DFT results

Formula & System & Theory & Remark & E$_{max}$(proposed path) − E(adsorbed reactant) [eV] \\
\hline
elementary step *Al(CH$_{3}$CH(CH$_{2}$)CH$_{3}$)3Cl → *Al(CH$_{3}$CH(CH$_{2}$)CH$_{3}$)3 + *Cl over the Al-terminated Ni$_{2}$Al$_{3}$ (10$\bar{1}$1) facet & - & optB88-vdW//rev-vdW-DF2 & the same calculation in rev-vdW-DF2 missed its lab check; no saddle was found on the path & 0.42 \\
H transfer to the surface (SiH$_{2}$Cl$_{2}$* → SiHCl$_{2}$* + H*) on the Si-terminated NbSi$_{2}$(10$\bar{1}$2) slab with a preadsorbed F layer of 16.3 atoms nm⁻² & 1.53 nm² cell & optB88-vdW//rev-vdW-DF2 & the same calculation in rev-vdW-DF2 missed its lab check on clean surfaces' barriers; the surface itself rearranges; the layer rearranges into a lower form than its reference; it may split as it lands; the layer has a lower arrangement that the search missed; counts from the reactant's rearranged layer; may include a further rebuilding of the surface; no saddle, and the path may rise further & 1.33 \\
the reaction Al(CH3)2Cl* → Al(CH3)2* + Cl* on Al/Ni-terminated NiAl(110) precovered with 3.2 PF3 per nm² & 0.94 nm² cell & r2SCAN+rVV10//rev-vdW-DF2 & the same calculation in rev-vdW-DF2 missed its lab check on clean surfaces' barriers; it may split as it lands; no saddle was found on the path & 0.06 \\
reaction MoH2Cp2* → MoHCp2* + H* on Mo(321) precovered with 10.8 NH per nm² & 1.67 nm² cell & optB88-vdW//rev-vdW-DF2 & the same calculation in rev-vdW-DF2 missed its lab check on clean surfaces' barriers; a pose with a barely broken bond is lower; an adsorbed state may be short-lived; no saddle, as the path falls straight to the products & 0.63 \\